Simulation summary

| Compound | Case | Method | Electron affinity χ [eV] |
|---|---|---|---|
| GeSe₄Sn | two-dimensional crystal | PW91 | 5.62 |